Compound & Case & Theory & Closest indium–sulfur distance, charge state 0 [Å] & off-centre displacement of the In atom at charge 0 [Å] & Closest indium–sulfur distance, charge state -1 [Å] & off-centre displacement of the In atom at charge -1 [Å] & Closest indium–sulfur distance, charge state -2 [Å] & off-centre displacement of the In atom at charge -2 [Å] \\
\hline
3R-MoS$_{2}$ & In incorporated on the Mo sublattice (InMo) & DD-RSH-CAM & 2.56 & 0.02 & 2.54 & 0.03 & 2.54 & 0.02 \\